Calculated properties

r²SCAN run on monoclinic Pt5Ni4 (space group C2/m, #12) finished: net magnetic moment μ = 0.62 μB per atom
r²SCAN run on orthorhombic Cd9Rh4Tb11 (space group Cmmm, #65) (remark: 4f moments left out) finished: net magnetic moment μ = 0.00 μB per atom
r²SCAN run on TaFe (space group R-3m) finished: net magnetic moment μ = 0.00 μB per atom
r2SCAN+rVV10 run on monoclinic KHS3 (space group P21, #4) finished: net magnetic moment μ = 0.00 μB per atom
r2SCAN+rVV10 run on hexagonal HgRbAs (space group P63/mmc, #194) finished: net magnetic moment μ = 0.00 μB per atom
r²SCAN run on tetragonal Pt5Fe4 (space group I4/mmm, #139) (remark: the magnetic order is undecided) finished: net magnetic moment μ = 1.66 μB per atom
r2SCANh run on monoclinic Pd3BaP2 (space group C2/m, #12) finished: net magnetic moment μ = 0.00 μB per atom
r²SCAN run on wadsleyite (magnesium orthosilicate) finished: net magnetic moment μ = 0.00 μB per atom
r²SCAN run on rhombohedral sodium niobate (space group R3c, #161) finished: net magnetic moment μ = 0.00 μB per atom
r2SCAN+rVV10 run on monoclinic TeBr (space group C2/m, #12) finished: net magnetic moment μ = 0.00 μB per atom
r²SCAN run on tetragonal Sn4RuMn (space group I422, #97) (remark: the magnetic order is undecided) finished: net magnetic moment μ = 0.00 μB per atom
r²SCAN run on eta-carbide-type Cu2Ti4O (remark: the magnetic order is undecided) finished: net magnetic moment μ = 0.32 μB per atom